DFT results

r2SCAN gives Rh2NbSn (I4/mmm) a reflectance at 450 nm of 55 %, a reflectance at 550 nm of 50 %, a reflectance at 633 nm of 50 % and a reflectance at 650 nm of 50 %.